DLPNO-CCSD(T)/CBS//B3LYP-D4 plus ωB97M-V/SMD solvation gives the HOCl + SiH2(OH)(SbH2) reaction yielding HCl + SiH2(OH)(OSbH2) in water (pure water as a continuum only, non-dissociated solutes at 1 mol/L) (remark: checked against only a few measurements) a free-energy change ΔG from reactants to products at 25 °C of -342.2 kJ mol⁻¹.
PBE0-D3(BJ)/SMD//B3LYP-D4 gives the HF + SiF3(SiH2SiH3) reaction yielding SiF4 + Si2H6 in water (pure water as a continuum only, non-dissociated solutes at 1 mol/L) (remark: checked against only a few measurements; the continuum hydrates HF too weakly) a free-energy change ΔG from reactants to products at 25 °C of -110.7 kJ mol⁻¹.
ωB97M-V/C-PCM//B3LYP-D4 gives the H3PO4 + HfF3(NH2) reaction yielding NH3 + P(O)(OH)2(OHfF3) in water (pure water as a continuum only, non-dissociated solutes at 1 mol/L) (remark: checked against only a few measurements) a free-energy change ΔG from reactants to products at 25 °C of -65.0 kJ mol⁻¹.
ωB97M-V/C-PCM//B3LYP-D4 gives the aqueous reaction HBr + AlCl2(AsH2)(H2O) → AsH3 + AlBrCl2(H2O) (undissociated molecules at 1 mol/L in pure water, no explicit solvent) (remark: checked against only a few measurements) a free-energy change ΔG from reactants to products at 25 °C of -104.0 kJ mol⁻¹.
PBE0-D3(BJ)/SMD//B3LYP-D4 predicts that the Si(CH3)(NH2)2(NHSiH3) + H2O2 reaction yielding Si(CH3)(NH2)2(OOH) + SiH3(NH2) in water (pure water as a continuum only, non-dissociated solutes at 1 mol/L) (remark: checked against only a few measurements) has a free-energy change ΔG from reactants to products at 25 °C of -23.7 kJ mol⁻¹.
ωB97M-V/C-PCM//B3LYP-D4 predicts that the aqueous reaction H2O + H16Ge10O (SMILES [OH][Ge]12[GeH2][GeH]3[GeH2][GeH]([GeH2][GeH]([GeH2]3)[GeH2]1)[GeH2]2) → H18Ge10O2 (SMILES [OH][Ge]1([OH])[GeH2][GeH]2[GeH2][GeH]([GeH3])[GeH2][GeH]([GeH2]2)[GeH2]1) (pure water as a continuum only, non-dissociated solutes at 1 mol/L) (remark: checked against only a few measurements) has a free-energy change ΔG from reactants to products at 25 °C of 26.8 kJ mol⁻¹.
r2SCAN-D4/SMD//B3LYP-D4 gives the H2O + Si(OH)3(CH2F) reaction yielding CH3F + Si(OH)4 in water (pure water as a continuum only, non-dissociated solutes at 1 mol/L) (remark: checked against only a few measurements) a free-energy change ΔG from reactants to products at 25 °C of -125.3 kJ mol⁻¹.
PBE0-D3(BJ)/SMD//B3LYP-D4 predicts that the aqueous HCl + Ti(OH)3(OTiF2(OH)) reaction that gives TiF2Cl(OH) + Ti(OH)4 (pure water as a continuum only, non-dissociated solutes at 1 mol/L) (remark: checked against only a few measurements) has a free-energy change ΔG from reactants to products at 25 °C of -2.9 kJ mol⁻¹.
DLPNO-CCSD(T)/CBS//B3LYP-D4 plus ωB97M-V/SMD solvation gives the aqueous H2O + Hf(OH)3(OHfF2(OH)) reaction that gives HfF2(OH)2 + Hf(OH)4 (pure water as a continuum only, non-dissociated solutes at 1 mol/L) (remark: checked against only a few measurements) a free-energy change ΔG from reactants to products at 25 °C of 12.1 kJ mol⁻¹.
PBE0-D3(BJ)/SMD//B3LYP-D4 gives the aqueous reaction HF + Si(OH)(GeH3)3 → SiF(GeH3)3 + H2O (undissociated molecules at 1 mol/L in pure water, no explicit solvent) (remark: checked against only a few measurements; the continuum hydrates HF too weakly) a free-energy change ΔG from reactants to products at 25 °C of -29.2 kJ mol⁻¹.
LC-ωPBE-D3(BJ)/SMD//B3LYP-D4 predicts that the aqueous H2O2 + Si(OH)3(NHSi(OH)3) reaction that gives Si(OH)3(NH2) + Si(OH)3(OOH) (pure water as a continuum only, non-dissociated solutes at 1 mol/L) (remark: checked against only a few measurements) has a free-energy change ΔG from reactants to products at 25 °C of -11.6 kJ mol⁻¹.
ωB97M-V/SMD//B3LYP-D4 gives the HOCl + Ge(OH)(GeH3)3 reaction yielding HCl + Ge(OH)(GeH3)2(OGeH3) in water (pure water as a continuum only, non-dissociated solutes at 1 mol/L) (remark: checked against only a few measurements) a free-energy change ΔG from reactants to products at 25 °C of -279.0 kJ mol⁻¹ and a reaction electronic energy of -282.9 kJ mol⁻¹.
ωB97M-V/SMD//B3LYP-D4 gives the CH3C(O)OOH + SiF(OH)2(CH2SiH3) reaction yielding CH3COOH + SiF(OH)2(OCH2SiH3) in water (pure water as a continuum only, non-dissociated solutes at 1 mol/L) (remark: checked against only a few measurements) a free-energy change ΔG from reactants to products at 25 °C of -302.4 kJ mol⁻¹ and a reaction electronic energy of -311.7 kJ mol⁻¹.
ωB97M-V/SMD//B3LYP-D4 gives the NH2OH + SiH4 reaction yielding SiH3(ONH2) + H2 in water (pure water as a continuum only, non-dissociated solutes at 1 mol/L) (remark: checked against only a few measurements) a free-energy change ΔG from reactants to products at 25 °C of -45.6 kJ mol⁻¹ and a reaction electronic energy of -44.9 kJ mol⁻¹.